DFT results

Task: estimate the r²SCAN+rVV10 result for the etch step (*Ge)2(*GeH)SiH + H2O2(g) → (*Ge)(*GeH)SiH(OH) + *Ge(OH) (H2O2 breaking the Si-Ge back bond) on Si0.5Ge0.5(100)-(2×1), with one H on each dimer atom (at the Si that starts bonded to H at 1.49, Ge at 2.38, Ge at 2.39 and Ge at 2.45 Å, whose 2.39 Å bond breaks, 1.22 nm² cell) (remark: one random arrangement of the alloy).
Answer: change in the cell's outward dipole (after the step, with any gaseous product gone, from the surface before the step) 0.06 e Å

Q: What does r²SCAN+rVV10 give for the etch step (*O)SiF3 + H2O(g) → *OH + SiF3(OH)(g) (H2O breaking the last Si-O back bond; once the site has reacted with 1 HF) on α-quartz SiO2(0001) slab terminated with 9.7 fluorine atoms per nm² (1.44 nm² surface cell)?
A: The change in the cell's outward dipole (at the transition state, from the surface before the step) is -0.14 e Å and the change in the cell's outward dipole (after the step, with any gaseous product gone, from the surface before the step) is 0.01 e Å.

Task: estimate the r²SCAN+rVV10 result for the etch step (*N)2(*NH)SiF + HF(g) + NH3(g) → (*N)(*NH)SiF2 + *NH + NH3(g) (HF breaking the Si-N back bond (to *N), with NH3 as the proton's relay) on β-Si3N4(0001) surface with 6.0 F atoms and 6.0 NH groups per nm² (1.50 nm² surface cell) (remark: the product has a lower form).
Answer: change in the cell's outward dipole (after the step, with any gaseous product gone, from the surface before the step) 0.02 e Å

Q: What does r²SCAN+rVV10 give for the etch step (*Ge)2(*GeH)Ge• + CF3I(g) → (*Ge)2(*GeH)GeI + CF3(g) (the dangling bond taking I from CF3I) on Ge(100)-(2×1), with one H on each dimer atom (1.28 nm² cell)?
A: The change in the cell's outward dipole (after the step, with any gaseous product gone, from the surface before the step) is -0.17 e Å.